Simulation summary

formula	symmetry	system	theory	remark	result
monoclinic HfO2	-	sulfur-vacancy pair (S(O)–V(O)), charge +1, spin 1/2, on the O site with 3 Hf at a mean 2.08 Å and the O site with 3 Hf at a mean 2.08 Å, about C1 symmetry, nucleus: Hf with 6 O at 2.03 to 2.24 Å and 1 S at 3.24 Å, 3.43 Å from the atom with the most spin	HSE	-	spin density integrated over the atom's Voronoi cell 0.213 electrons; s-orbital spin population in the atom's PAW sphere 0.004 electrons; p-projected spin magnetization within the atom's PAW sphere 0.006 electrons; integrated d spin density inside the atomic PAW sphere 0.093 electrons
Nb4N3	I4/mmm, No. 139	chlorine hopping between interstitial positions, on the way Cl takes a site of N and pushes that atom out, in the fastest direction, along [001]	RPBE + harmonic transition-state theory on rescaled r2SCAN geometries and vibrations	not checked against measurements; the small cell strains the saddle, raising its energy; a lower path may have been missed; most of the impurity would be trapped at vacancies, so a measured diffusivity would be lower	log10 diffusivity (m²/s, T = 100 °C) -55.2; log10 diffusivity (m²/s, T = 400 °C) -33.1; log10 diffusivity (m²/s, T = 800 °C) -22.8; Arrhenius activation energy Ea of diffusion at 400 °C 3.68 eV; log10 of the diffusion pre-exponential factor D0 (m²/s) at 400 °C -5.5
indium gallium oxide (amorphous, 2 In per 1 Ga)	-	In atom (bonded to 6 O; 3.86 Å from the defect) at an O vacancy holding one H (charge -1; as H on metal; the missing O was bonded to 2 In and 2 Ga; nearest metals In at 1.9 Å, Ga at 1.9 Å, Ga at 2.1 Å, In at 2.6 Å and Ga at 3.5 Å)	r²SCAN	such values missed their lab check, which had only other elements; a learned potential made the glass; metals trap two of the electrons, and in HSE06 such forms are almost never as stable as charge +1	¹¹⁵In quadrupolar coupling constant C_Q 168 MHz; ηQ 0.18
solid Dy(C17H29)2(BH4) (C17H29 has SMILES CC(C)(C)c1cc(C(C)(C)C)[c-](C(C)(C)C)c1)	-	molecular crystal, space group C2/c, 2 formula units per primitive cell	r2SCAN-D4//rev-vdW-DF2	the same calculation in rev-vdW-DF2 missed its lab check on differences between like compounds	vibrationless sublimation energy Δ_subE at 0 K 135.7 kJ mol⁻¹; ΔH_subl at 298 K (est., static energy less 2RT) 130.7 kJ mol⁻¹; D4 dispersion contribution to the static sublimation energy 104.9 kJ mol⁻¹
NbC	Fm-3m, No. 225	vacancy-mediated migration of silicon, on C's site, paired with a vacancy of C	r²SCAN	not checked against measurements; activation energies built on it missed their lab check	Em (3D) 2.38 eV; highest saddle-point energy for solute jumps, relative to the most stable solute–vacancy pair 2.38 eV
surface reaction CH3CH2OH(ads) + F(ads) → CH3CH2O(ads) + HF(ads) on Rh(111) bearing 9.9 preadsorbed F per nm²	-	1.01 nm² cell	r2SCAN+rVV10//rev-vdW-DF2	the same calculation in rev-vdW-DF2 missed its lab check on clean surfaces' barriers; an adsorbed state may be short-lived; the slab's lower magnetic state isn't used	ETS − E(separately adsorbed products) 1.23 eV
gallium zinc oxide (amorphous, 1 Ga per 1 Zn)	-	Ga atom (bonded to 5 O; 3.40 Å from the defect) at an O vacancy (charge 0; the missing O was bonded to 1 Ga and 2 Zn; nearest metals Ga at 1.5 Å, Zn at 1.8 Å, Zn at 2.1 Å, Ga at 2.8 Å and Ga at 3.3 Å)	r²SCAN	such values missed their lab check; a learned potential made the glass	quadrupole interaction constant C_Q of the ⁷¹Ga nucleus -11.7 MHz; ηQ 0.67
4H-SiC	-	sulfur-titanium pair (S(C)–Ti(Si)), 4H polytype, charge 0, spin 1, on the quasi-cubic site of C and the quasi-cubic site of Si, about C3v symmetry, nucleus: C with 4 Si at 1.87 to 1.89 Å, 4.06 Å from the atom with the most spin, mean of 6 alike	PBEsol on HSE06 geometries	-	¹³C Fermi contact term a 8.92 MHz; ¹³C anisotropic hyperfine parameter b (A∥ = a + 2b) 0.46 MHz; spin density integrated over the atom's Voronoi cell 0.011 electrons
Ge(110), with one F on each top Ge atom	-	etch step (*Ge)(*GeF)GeF2 + HF(g) → (*Ge)GeF3 + *GeHF (HF breaking the Ge-Ge chain bond; once the site has reacted with 1 F2), 1.36 nm² cell	r2SCAN+rVV10	this method missed its lab check on barriers	ΔE‡ relative to the adsorbed reactants 1.42 eV; transition state energy ETS referenced to the free reactants 0.95 eV; reverse activation energy 1.46 eV
amorphous SiO2 with 1.4 free OH per nm²	-	ligand transfer O* + GeF4 → O-GeF3* + F*, which hands F to a top Si atom (originally bonded to 4 O), 1.45 nm² cell	HSE06-D3(BJ)//r2SCAN+rVV10	not checked against measurements; a higher saddle may lie on the way; one patch of a glass that a learned potential made; the saddle covers only a later part of the step; the saddle covers only part of the step; the site is in a strained three-membered ring; the surface is metastable, as it has a lower form	reverse activation energy 2.13 eV
cubic Dy2O3	-	chlorine in an interstitial position (Cl(i))	r²SCAN	this charge state isn't settled	nearest-neighbour distance dNN of Cl (neighbour: O), charge +3 1.67 angstrom
a Si vacancy with added 3 H near the interface of SiO2 on 4H-SiC(11-20)	-	2.3 Å into the 4H-SiC from interface 1	HSE	one site in one model; the defect moves or rebonds away from this site; a broken-symmetry spin state; not checked against measurements	energy released on binding 3 free H atoms at constant charge 0 10.92 eV
Cu	Fm-3m, No. 225	(111) cleavage with Bi replacing Cu atoms at the fracture plane, 9.04 Bi per nm² or 1 per 2 primitive cells of the plane, neutral cell, cut between atomic planes 2.06 Å apart, with Bi on the relaxed surface after cleaving	r²SCAN	-	workfunction (of the face with Bi) 3.9 eV
HCN* dissociation into CH* + N* on ScSi(010) (Sc/Si termination, c < a < b setting)	-	-	r2SCAN+rVV10//rev-vdW-DF2	the same calculation in rev-vdW-DF2 missed its lab check	activation energy from the adsorbed reactant 0.88 eV; apparent activation barrier, referenced to the gas-phase reactant -1.01 eV
an O vacancy near the interface of amorphous SiO2 on β-Ga2O3(-201)	-	3.1 Å into the amorphous SiO2 from interface 2, at a site bonded to 2 Si	r²SCAN	one site in one model; includes a wider rearrangement of the stack; its rebonding leaves an atom further out short of a bond; not converged with the cell's size; the same calculation in HSE06 missed its lab check	defect transition energy (+2/0) measured upward from the top of the β-Ga2O3 valence band 2.23 eV
β-Ga2O3	C2/m	Ca on Ga's site next to Zr on Ga's site, in its lowest form at each charge	HSEsol	the supercell may bias an open shell's anisotropy; not checked against measurements	lowest diagonal component of the elastic dipole tensor in its principal axes, for charge state +1 and a Fermi level at the valence band edge (positive if it swells the crystal) 16.7 eV; middle principal elastic dipole moment at charge +1, Fermi level at VBM (sign convention: positive expands the crystal) 23.6 eV; P_max(q = +1, EF = E_VBM), largest eigenvalue of the elastic dipole tensor (positive = expansion) 26.9 eV